Computed values

formation of H₃Si–BCl–SiH₃ from BCl and H₃Si–SiH₃ by insertion by CCSD(T) at the basis limit => E(TS) − E(separated reactants) for insertion 63.53 kJ/mol, net energy change from reactants to products -210.72 kJ/mol, attacker singlet/triplet gap 247.59 kJ/mol
formation of H₃Si–As(NH₂)–SiH₃ from As(NH₂) and H₃Si–SiH₃ by insertion by r²SCAN (Psi4) => E(TS) − E(separated reactants) for insertion -10.76 kJ/mol, net energy change from reactants to products -215.36 kJ/mol, attacker singlet/triplet gap -48.55 kJ/mol
formation of ClH₂Si–In(CH₃)–SnH₃ from In(CH₃) and ClH₂Si–SnH₃ by insertion by MP2 (PySCF, basis: jun-cc-pV(Q+d)Z) => E(TS) − E(separated reactants) for insertion 57.69 kJ/mol, net energy change from reactants to products -67.59 kJ/mol, attacker singlet/triplet gap 203.89 kJ/mol
formation of H₃Si–CF(OH)–SiH₃ from CF(OH) and H₃Si–SiH₃ by insertion by ωB97M-V (PySCF, basis: jun-cc-pV(Q+d)Z) => E(TS) − E(separated reactants) for insertion 66.54 kJ/mol, net energy change from reactants to products -161.23 kJ/mol, attacker singlet/triplet gap 250.52 kJ/mol
formation of H₃Sn–GaI–SnH₃ from GaI and H₃Sn–SnH₃ by insertion by CCSD(T) at the basis limit => E(TS) − E(separated reactants) for insertion 96.37 kJ/mol, net energy change from reactants to products -37.55 kJ/mol, attacker singlet/triplet gap 303.50 kJ/mol
GaH + ClH₂Si–F insertion reaction by OrbMol (a learned potential, on PBE0 structures) => E(TS) − E(separated reactants) for insertion 75.84 kJ/mol, net energy change from reactants to products -19.51 kJ/mol
the insertion of CHCl into H3Si-SiH3 by CCSD(T) at the basis limit => E(TS) − E(separated reactants) for insertion 4.06 kJ/mol, net energy change from reactants to products -383.92 kJ/mol, attacker singlet/triplet gap 30.59 kJ/mol
formation of H₃C–CCl₂–SiH₃ from CCl₂ and H₃C–SiH₃ by insertion by OrbMol (a learned potential, on PBE0 structures) => E(TS) − E(separated reactants) for insertion 54.94 kJ/mol, net energy change from reactants to products -282.49 kJ/mol, attacker singlet/triplet gap 85.03 kJ/mol